Nb4NiAs in P4/mcc | r²SCAN | mean imaginary part of the interband dielectric function from 800 to 2500 nm: 51
Y2BiSe in R-3m | r2SCAN+rVV10 | mean imaginary part of the interband dielectric function from 800 to 2500 nm: 9.2
Ta2VRh in Ama2 | r²SCAN | mean imaginary part of the interband dielectric function from 800 to 2500 nm: 62
SrLa4Te5 in C2/m | r2SCAN+rVV10 | mean imaginary part of the interband dielectric function from 800 to 2500 nm: 12
Zr4ZnGa in P4/mcc | r²SCAN | mean imaginary part of the interband dielectric function from 800 to 2500 nm: 41
Ni2HfSi in P6_3/mmc | r²SCAN | mean imaginary part of the interband dielectric function from 800 to 2500 nm: 22
Zr9W4B in P6_3/mmc | r²SCAN | mean imaginary part of the interband dielectric function from 800 to 2500 nm: 49
FePd2 in P-3m1 | r²SCAN | mean imaginary part of the interband dielectric function from 800 to 2500 nm: 29
LaNiSi3 in Cmmm | r²SCAN | mean imaginary part of the interband dielectric function from 800 to 2500 nm: 25
ZrIr2Si2 in I4/mmm | r²SCAN | mean imaginary part of the interband dielectric function from 800 to 2500 nm: 24
Ni4Rh3 in I4/mmm | r²SCAN | mean imaginary part of the interband dielectric function from 800 to 2500 nm: 62
Y2ScAlO in P4/mmm | r²SCAN | mean imaginary part of the interband dielectric function from 800 to 2500 nm: 15
Pd5As in C2/m | r²SCAN | mean imaginary part of the interband dielectric function from 800 to 2500 nm: 55
Ag2Au5Ge2 in P-1 | r²SCAN | mean imaginary part of the interband dielectric function from 800 to 2500 nm: 61
Zr2AgSn in P4/mmm | r²SCAN | mean imaginary part of the interband dielectric function from 800 to 2500 nm: 28
LaCoRhAs2 in P4/nmm | r²SCAN | mean imaginary part of the interband dielectric function from 800 to 2500 nm: 27
Co5Pt in Cmmm | r²SCAN | mean imaginary part of the interband dielectric function from 800 to 2500 nm: 50
Y3Sn2Si2 in C2/m | r²SCAN | mean imaginary part of the interband dielectric function from 800 to 2500 nm: 27
V4Rh4Ir5 in I4/m | r²SCAN | mean imaginary part of the interband dielectric function from 800 to 2500 nm: 75
ErNiAl in P-62m | r²SCAN | mean imaginary part of the interband dielectric function from 800 to 2500 nm: 31
Ti2FeRh in P4/mmm | r²SCAN | mean imaginary part of the interband dielectric function from 800 to 2500 nm: 36
Li7Sn3 in P2_1/m | r²SCAN | mean imaginary part of the interband dielectric function from 800 to 2500 nm: 16
Y5Te5Se2 in C2/m | r2SCAN+rVV10 | mean imaginary part of the interband dielectric function from 800 to 2500 nm: 3.8
MgNi4Sn6 in I-42m | r²SCAN | mean imaginary part of the interband dielectric function from 800 to 2500 nm: 49
TiMoZn6 in P4/mmm | r²SCAN | mean imaginary part of the interband dielectric function from 800 to 2500 nm: 21
Y2Rh3Al in R-3m | r²SCAN | mean imaginary part of the interband dielectric function from 800 to 2500 nm: 31
HfFeIr in Imma | r²SCAN | mean imaginary part of the interband dielectric function from 800 to 2500 nm: 33
PtHg2 in P4/mmm | r²SCAN | mean imaginary part of the interband dielectric function from 800 to 2500 nm: 11
Ni2AuIn in I-4m2 | r²SCAN | mean imaginary part of the interband dielectric function from 800 to 2500 nm: 37
Sr2Pt5Ag5 in Pmmm | r²SCAN | mean imaginary part of the interband dielectric function from 800 to 2500 nm: 20
Cr2MnSi in Immm | r²SCAN | mean imaginary part of the interband dielectric function from 800 to 2500 nm: 24
Sc4Pb2N in I4/mmm | r²SCAN | mean imaginary part of the interband dielectric function from 800 to 2500 nm: 19